Computed values

[r2SCAN] Ta2AlC (space group P63/mmc), B bound to the Ta vacancy, B with 2 Al and 4 Ta neighbors, one Al having left its site to become an antisite on the Ta sublattice: d_min(B-Al) = 2.49 Å, d_min(B-Ta) = 2.56 Å, B–vacancy distance (vacancy on the nearest ideal Al site) = 0.83 Å